HSE06 gives the vanadium hafnium niobium carbide VHf2NbC4 (space group Cmmm) (on the lattice of VTa2NbC4) a calculated E_gap of 0.00 eV.
r²SCAN+rVV10 predicts that the manganese beryllium zinc oxide MnBeZn2O4 (space group I-42m) has a formation energy from the elements of -2.03 eV atom⁻¹.
LDA predicts that the Ir-Ni compound Ir3Ni (space group P-6m2) has a V/N of 13.2 Å³ per atom.
BEEF-vdW gives the Fe-Ni compound FeNi7 (space group Fm-3m) a net spin moment of 0.89 μ_B/atom.
HSE06 gives In2GaAlP3As (space group Cm) a calculated E_gap of 1.76 eV.
PET-MAD-S 1.6 (machine-learned potential) predicts that the magnesium zirconium germanide MgZr2Ge (space group P4/mmm) (remark: without LO-TO splitting) has a top zone-centre optical mode of 318 cm⁻¹.
SOGGA predicts that Hf3TaAl2C2 (space group P3m1) has a V/N of 15.5 Å³ per atom.
HSE06 predicts that the Ba-Au-Ga compound BaAuGa3 (space group I4mm) has a V/N of 22.8 Å³ per atom.